Calculated properties

Formula, Space group, Case, Theory, Remark, Result
monoclinic Ga2O3, -, "(Vac_O–Zr_Ga) defect complex, Ga site with 6 O neighbours at a mean 2.00 Å and O site with 3 Ga neighbours at a mean 1.87 Å, magnetic moment 1 μ_B at q = +2 and 0 μ_B at q = +1, metastable configuration at q = +2", DFT-HSE06, one charge is never the lowest (negative U); the pair isn't bound at some charges; such energies were too low in their lab check, "photon energy of vertical emission on electron capture at charge +2, if radiative 1.22 eV; vertical absorption energy for exciting an electron from the defect at charge +1 to the conduction band 3.96 eV"
beta-Si3N4, P63/m, "vacancy of N next to interstitial H, on the N site with 3 Si neighbours at a mean 1.73 Å, net spin 1 μB at charge +1 and 0 μB at charge 0, in a metastable form at charge 0", DFT-HSE06, one charge is never the lowest (negative U); such energies were too low in their lab check, "photon energy of vertical emission on electron capture at charge +1, if radiative 2.46 eV; vertical absorption energy for exciting an electron from the defect at charge 0 to the conduction band 5.34 eV; classical (Franck-Condon) emission energy for radiative hole capture at charge 0 0.42 eV; vertical excitation energy from the VBM to the defect level, initial charge state +1 3.31 eV"
zinc-blende ZnSe, -, "Ge_Zn center, N↑ − N↓ equivalent to 1 μB at q = +1 and 0 μB at q = 0", DFT-HSE06, such energies were too low in their lab check, "photon energy of vertical emission on electron capture at charge +1, if radiative 0.67 eV; vertical absorption energy for exciting an electron from the defect at charge 0 to the conduction band 1.53 eV; classical (Franck-Condon) emission energy for radiative hole capture at charge 0 0.89 eV; vertical excitation energy from the VBM to the defect level, initial charge state +1 1.76 eV"
diamond-cubic Ge, Fd-3m, "(Vac_Ge–As_Ge) defect complex, N↑ − N↓ equivalent to 1 μB at q = -2 and 0 μB at q = -3", DD-r²SCAN, less sure for a partly filled level; depends on the cell's size; such values missed their lab check, "photon energy of vertical emission on electron capture at charge -2, if radiative 0.07 eV; vertical absorption energy for exciting an electron from the defect at charge -3 to the conduction band 0.17 eV; classical (Franck-Condon) emission energy for radiative hole capture at charge -3 0.54 eV; vertical excitation energy from the VBM to the defect level, initial charge state -2 0.63 eV"
cubic Sc2O3, -, "N_O center, N↑ − N↓ equivalent to 1 μB at q = +2 and 0 μB at q = +1", DFT-HSE06, such energies were too low in their lab check, "photon energy of vertical emission on electron capture at charge +2, if radiative 2.52 eV; vertical absorption energy for exciting an electron from the defect at charge +1 to the conduction band 5.19 eV; classical (Franck-Condon) emission energy for radiative hole capture at charge +1 0.52 eV; vertical excitation energy from the VBM to the defect level, initial charge state +2 3.19 eV"
tetragonal GeO2, -, "Ag_Ge center, N↑ − N↓ equivalent to 1 μB at q = 0 and 2 μB at q = -1", DD-r²SCAN, such values missed their lab check, "photon energy of vertical emission on electron capture at charge 0, if radiative 2.20 eV; vertical absorption energy for exciting an electron from the defect at charge -1 to the conduction band 4.12 eV; classical (Franck-Condon) emission energy for radiative hole capture at charge -1 0.88 eV; vertical excitation energy from the VBM to the defect level, initial charge state 0 2.80 eV"
monoclinic ZrO2, P2_1/c, "Au_Zr center, N↑ − N↓ equivalent to 1 μB at q = 0 and 0 μB at q = -1", HISS, one charge is never the lowest (negative U); such values missed their lab check, "photon energy of vertical emission on electron capture at charge 0, if radiative 2.90 eV; vertical absorption energy for exciting an electron from the defect at charge -1 to the conduction band 5.94 eV"
4H-SiC, -, "(F_C–C_Si) defect complex, Si at the h site, C at the k site, total moment 0 μB for q = +3 and 1 μB for q = +2, metastable geometry for q = +3", DFT-r2SCAN, such energies were too low in their lab check, "photon energy of vertical emission on electron capture at charge +3, if radiative 1.82 eV; vertical absorption energy for exciting an electron from the defect at charge +2 to the conduction band 2.48 eV; classical (Franck-Condon) emission energy for radiative hole capture at charge +2 0.13 eV; vertical excitation energy from the VBM to the defect level, initial charge state +3 0.79 eV"